Computed values

r²SCAN+rVV10 on rev-vdW-DF2 geometries run on bare Cu(111), ordered monolayer of the alkyne C10H18 (R-C≡CH → RCC* + ½ H2, R = octyl), 3.64 molecules per nm², 1 per cell (remark: this kind of calculation missed its lab check; such changes were mostly too negative) finished: ΔWF upon coating = -1.83 eV